Simulation summary

compound; space group; functional; result
Ca3NbVO8; Cm; PET-OMat-S (machine-learned potential); maximum phonon frequency at Γ (simulation cell) 880.6 1/cm
CsK3RbF5; Cm; DFT (PBEsol); "maximum phonon frequency at Γ (simulation cell) 251.7 1/cm; alloy formation enthalpy from the C2/m parent compounds CsRb4F5 and CsK4F5 1.955 meV atom⁻¹"
Ni4Au; C2/m; EAM (force field); maximum phonon frequency at Γ (simulation cell) 287.9 1/cm
Si3GeO8; P1; DFT (r2SCAN); "maximum phonon frequency at Γ (simulation cell) 1182 1/cm; alloy formation enthalpy from the C2 parent compounds GeO2 and SiO2 5.897 meV atom⁻¹"